First-principles data

At the PBEsol level, a (11-20)-oriented surface of LiFeSSe (P3m1) (7.0 Å thin film) (remark: doubtful) shows a vacuum work function of 4.72 eV.
At the LDA level, a (11-20)-oriented surface of GaBP2 (R3m) (3.5 Å thin film) shows a ⟨dNN⟩ of 1.964 Å, a film thickness (nucleus to nucleus) of 2.491 Å and a minimum nearest-neighbour distance of 1.845 Å.
According to PBE0+D3(BJ), cubic perovskite LaAlO3 has a theoretical band gap Eg of 5.56 eV. When LaAlO3 (perovskite, R-3c) is measured, the band gap is 5.6 eV.
At the r²SCAN+D3(BJ) level, a (001)-oriented surface of tetragonal LaC2 (I4/mmm) (9.8 Å thin film) shows a vacuum work function of 3.97 eV.
According to r²SCAN+D3(BJ), Ga2SeS (P63mc) has a theoretical band gap Eg of 1.56 eV.
At the PBEsol level, a neutral Zr interstitial in ZrWN2 (P-6m2) (32-atom cell, from the pure elements) shows a formation enthalpy of 4.70 eV.
According to HSE06@PBE, a 2D sheet of GeBrI (P3m1) (3 monolayers) (remark: doubtful) has a valence band maximum below the vacuum level of 5.64 eV.
According to HSE06@PBE, a 2D sheet of BiSb3Te6 has a valence band maximum below the vacuum level of 5.14 eV.
At the r2SCAN level, the (10-10) surface of MgCd2Zn3O6 (P31m) (10.2 Å film) shows a surface energy γ of 0.95 J/m².
According to HSE06@PBE, a (110)-oriented surface of orthorhombic tridymite (SiO2) (C2221) (13.0 Å thin film) has a valence band maximum below the vacuum level of 8.26 eV. In the lab, SiO2 (amorphous) shows an ionisation energy of 9.4 eV.
According to EAM (force field), a (110)-oriented surface of Co2PtAl (Pmmm) (4.3 Å thin film) has a surface energy γ of 1.95 J/m².
At the PBEsol level, a (11-20)-oriented surface of ordered InP0.5Sb0.5 (R3m) (4.4 Å thin film) shows an electron affinity χ of 3.48 eV.